## CoFeSi (Pnma)
PBEsol results
magnetic moment per atom: 0.58 μ_B/atom

## CuNiSb2(10-10) slab (P-3m1), film thickness 14.0 Å
r2SCAN results
work function: 4.60 eV

## ZnPd4Y2Si3 (P-4m2), neutral Pd-site vacancy (VPd) (site 1 of 3), relative to the pure elements, supercell of 30 atoms
optPBE-vdW results
remark: doubtful: it includes the strain energy of another functional's geometry
ΔE_f: 1.86 eV

## Sc4SeS3 (Pm-3m), Ti substitutional on Sc (TiSc) (next to 6 S), substituted fraction x = 1/16
r2SCAN results
electronic density of states near the Fermi level (within about 0.4 eV): 0.603 states/eV per atom

## BaSn2Te3 (P-1), (010) surface, 14.0 Å film
HSE06 results
ionisation energy: 5.58 eV

## NbTiGe(10-10) slab (P-62m), film thickness 11.9 Å
PBEsol results
calculated E_gap: 0.00 eV

## Ti4C2SbP (P-6m2)
r²SCAN+SOC results
calculated E_gap: 0.00 eV

## CaN6 (Fddd)
HSE06 results
calculated E_gap: 4.78 eV

## NiSrF4, (010) surface slab, ca. 7 Å thick, in the ordered crystal's own setting, outermost F sites occupied by H
r2SCAN results
ionisation energy: 5.66 eV

## BeZn3Te4 (I-42m)
HISS results
calculated E_gap: 3.05 eV

## AgPSe (Pnma)
MS-PBEl results
remark: doubtful: it includes the strain energy of another functional's geometry
formation energy per atom: 0.01 eV per atom

## Co5Si(110) slab (P4/mmm), film thickness 3.6 Å
PBEsol+DMFT results
largest local d moment surviving at long times in the paramagnet: 1.252 μB
largest unscreened (instantaneous) d-shell local moment: 1.744 μB
quasiparticle mass enhancement: 3.648